Computed values

Compound & Method & Remark & Result \\
\hline
SrO(100) with a BaAg$_{5}$(11$\bar{2}$1) overlayer & r²SCAN+rVV10 with HSE06 band edges & this method failed a lab check: a barrier's change between two metals on one substrate & electron barrier height 1.98 eV; hole barrier height 2.79 eV \\
Fd-3m TiW(100) [bcc (100)] on P63mc AlN(10-10) & r²SCAN+rVV10 with HSE06 band edges & this method failed a lab check: a barrier's change between two metals on one substrate & electron barrier height 2.01 eV; hole barrier height 3.63 eV \\
hexagonal Si$_{3}$N$_{4}$(10$\bar{1}$0) with a Ti(0001) overlayer & r²SCAN+rVV10 with HSE06 band edges & this method failed a lab check: a barrier's change between two metals on one substrate & electron barrier height 2.79 eV; hole barrier height 3.00 eV \\
film of Si$_{0.7}$Sr$_{0.3}$O$_{1.7}$ on GaN & r²SCAN with hybrid band edges & a learned potential made the glass; this method failed a lab check: barrier for electrons & conduction band lineup (Si$_{0.7}$Sr$_{0.3}$O$_{1.7}$ measured from GaN) 3.13 eV \\
graphite–ML MoTe$_{2}$ interface & r²SCAN+rVV10 with HSE06 band edges & this method failed a lab check: a barrier's change between two contacts, against spectra & electron barrier height 0.882 eV; hole barrier height 0.494 eV \\
film of SrTiO$_{3}$ on 4H-SiC & r²SCAN with hybrid band edges & a learned potential made the glass; this method failed a lab check: barrier for electrons & conduction band lineup (SrTiO$_{3}$ measured from 4H-SiC) 0.0180 eV \\
P63/mmc NiAs(10-10) on P63mc AlN(11-20) & r²SCAN+rVV10 with HSE06 band edges & this method failed a lab check: a barrier's change between two metals on one substrate & electron barrier height 2.54 eV; hole barrier height 3.10 eV \\
Sr$_{2}$NI(0001) with a Fe(111) overlayer & r²SCAN+rVV10 with HSE06 band edges & this method failed a lab check: a barrier's change between two metals on one substrate & electron barrier height 0.850 eV; hole barrier height 1.95 eV \\
ZnSe(100) with a TiSe$_{2}$(0001) overlayer & r²SCAN+rVV10 with HSE06 band edges & this method failed a lab check: a barrier's change between two metals on one substrate & electron barrier height 2.17 eV; hole barrier height 0.171 eV \\
AgGaS$_{2}$(110) with an In(001) overlayer & r²SCAN+rVV10 with HSE06 band edges & this method failed a lab check: a barrier's change between two metals on one substrate & electron barrier height 0.942 eV; hole barrier height 1.33 eV \\
NaCl(100) with an YB$_{6}$(110) overlayer & r²SCAN+rVV10 with HSE06 band edges & this method failed a lab check: a barrier's change between two metals on one substrate & electron barrier height 1.75 eV; hole barrier height 4.93 eV \\
SrS(100) with a TiSi$_{2}$(010) (Cmcm) overlayer & r²SCAN+rVV10 with HSE06 band edges & this method failed a lab check: a barrier's change between two metals on one substrate & electron barrier height 0.717 eV; hole barrier height 2.70 eV \\
CaO(100) with a Mo(100) overlayer & r²SCAN+rVV10 with HSE06 band edges & this method failed a lab check: a barrier's change between two metals on one substrate & electron barrier height 1.24 eV; hole barrier height 4.07 eV \\
CdTe(110) with a PtCoO$_{2}$(01$\bar{1}$2) overlayer & r²SCAN+rVV10 with HSE06 band edges & this method failed a lab check: a barrier's change between two metals on one substrate & electron barrier height 0.364 eV; hole barrier height 0.928 eV \\
ZrS$_{3}$(001) with a Ti$_{5}$Si$_{3}$(10$\bar{1}$0) overlayer & r²SCAN+rVV10 with HSE06 band edges & this method failed a lab check: a barrier's change between two metals on one substrate & electron barrier height 0.0929 eV; hole barrier height 1.87 eV \\
monolayer PtS2 on HfTe2 & r²SCAN+rVV10 with HSE06 band edges & this method failed a lab check: a barrier's change between two contacts, against spectra & electron barrier height 0.656 eV; hole barrier height 1.99 eV \\
P4/mmm MnGa(110) on F-43m AlP(110), fit 2 & r²SCAN+rVV10 with HSE06 band edges & this method failed a lab check: a barrier's change between two metals on one substrate & electron barrier height 0.668 eV; hole barrier height 1.60 eV \\
TaN on AlSb(110) & r²SCAN with HSE06 band edges & this method failed a lab check: a barrier's change between two contacts on one III–V crystal; this method failed a lab check: a barrier's change between two nitrides or other such compounds on Si or Ge & electron barrier height 1.33 eV; hole barrier height 0.243 eV \\
Fm-3m Al(111) on Fm-3m CdF2(111) & r²SCAN+rVV10 with HSE06 band edges & this method failed a lab check: a barrier's change between two metals on one substrate & electron barrier height 0.102 eV; hole barrier height 5.12 eV \\
ZnAl$_{2}$Se$_{4}$(001) with an Au(100) overlayer, coincidence cell 2 & r²SCAN+rVV10 with HSE06 band edges & this method failed a lab check: a barrier's change between two metals on one substrate & electron barrier height 1.95 eV; hole barrier height 1.28 eV \\
film of P$_{0.7}$La$_{0.3}$O$_{2.2}$ on GaN & r²SCAN with hybrid band edges & a learned potential made the glass; this method failed a lab check: barrier for electrons & conduction band lineup (P$_{0.7}$La$_{0.3}$O$_{2.2}$ measured from GaN) 4.26 eV \\
YSi on GaSb(110) & r²SCAN with HSE06 band edges & this method failed a lab check: a barrier's change between two contacts on one III–V crystal; this method failed a lab check: a barrier's change between two nitrides or other such compounds on Si or Ge & electron barrier height 0.257 eV; hole barrier height 0.280 eV \\
CoAsS(010) with a VN(100) overlayer & r²SCAN+rVV10 with HSE06 band edges & this method failed a lab check: a barrier's change between two metals on one substrate & electron barrier height 0.814 eV; hole barrier height 0.971 eV \\
Fd-3m PrMg2(110) on F-43m ZnS(110) & r²SCAN+rVV10 with HSE06 band edges & this method failed a lab check: a barrier's change between two metals on one substrate; 4f levels left out & electron barrier height 1.16 eV; hole barrier height 2.25 eV \\